Simulation summary

H_O-doped cubic SrTiO$_{3}$ (Pm-3m) at 1.23% O-site occupancy (6.2×10^20 cm^-3) (periodic array of neutral dopants, at the undoped r2SCAN lattice, site symmetry 4/mmm) was studied in DFT (r2SCAN) (remark: not checked against measurements), where its mean NN distance d$_{NN}$ of H equals 2.021 Å, its H off-center displacement equals 0.00 Å and its average distance from the original host atom to its nearest neighbors before substitution equals 1.953 Å.